First-principles data

We ran r2SCAN+rVV10 on Mo 3-atom cluster supported on TiN(111) with a complete NH layer occupying the next layer of N sites (most favorable lying-down configuration) (remark: an idealized termination) and found that its net Hirshfeld spin moment on the cluster is 1.5 μB.